| compound | space group | case | functional | remark | result |
|---|---|---|---|---|---|
| wurtzite gallium mononitride | - | nearest-neighbor Be_Ga–As_N pair, in its lowest form at each charge | r²SCAN | not checked against measurements | lowest principal value of the elastic dipole (positive if it expands the crystal) (charge +1, Fermi level at the valence band top) -0.6 eV; middle principal value of the elastic dipole (positive if it expands the crystal) (charge +1, Fermi level at the valence band top) 13.7 eV; highest principal value of the elastic dipole (positive if it expands the crystal) (charge +1, Fermi level at the valence band top) 18.1 eV |
| ferroelectric orthorhombic hafnium(IV) oxide | - | nearest-neighbor Ta_Hf–C_O pair, in its lowest form at each charge | r²SCAN | not checked against measurements | lowest principal value of the elastic dipole (positive if it expands the crystal) (charge -1, Fermi level at the valence band top) 1.4 eV; middle principal value of the elastic dipole (positive if it expands the crystal) (charge -1, Fermi level at the valence band top) 5.2 eV; highest principal value of the elastic dipole (positive if it expands the crystal) (charge -1, Fermi level at the valence band top) 7.3 eV |
| 4H-carborundum | P6_3mc | nearest-neighbor Ti_Si–Be_Si pair, in its lowest form at each charge | DD-r2SCAN | not checked against measurements | lowest principal value of the elastic dipole (positive if it expands the crystal) (charge -2, Fermi level at the valence band top) 4.8 eV; middle principal value of the elastic dipole (positive if it expands the crystal) (charge -2, Fermi level at the valence band top) 7.6 eV; highest principal value of the elastic dipole (positive if it expands the crystal) (charge -2, Fermi level at the valence band top) 7.7 eV |
| α-aluminum(III) oxide | R-3c | nearest-neighbor Si_Al–Cl_O pair, in its lowest form at each charge | HSE06 | the pair may not be bound; not checked against measurements | lowest principal value of the elastic dipole (positive if it expands the crystal) (charge +2, Fermi level at the valence band top) 7.6 eV; middle principal value of the elastic dipole (positive if it expands the crystal) (charge +2, Fermi level at the valence band top) 10.4 eV; highest principal value of the elastic dipole (positive if it expands the crystal) (charge +2, Fermi level at the valence band top) 30.7 eV |